Computed values

[PBEsol] B2NP in P3m1, +1% uniaxial strain along [1-100] (remark: without LO-TO splitting): top zone-centre optical mode = 973 cm-1
[PBEsol] HfZrO4 in P-4m2, -3% uniaxial strain along [001], other dimensions held (remark: without LO-TO splitting): top zone-centre optical mode = 695 cm-1